r²SCAN predicts that a neutral gallium monovacancy (11-fold site) in Pt2Ga3 (space group P-3m1) (cell size N_atoms = 30) has a mean outward shift of the defect site's first shell of neighbours of -0.075 Å and a largest shift of a host atom of 0.247 Å. MACE-MPA-0+D3(BJ) (machine-learned potential) gives an antimony-for-selenium substitution (next to 3 W) in WMo3S6Se2 (space group P3m1) (substitution level 1/6) a substitution energy of 1.54 eV.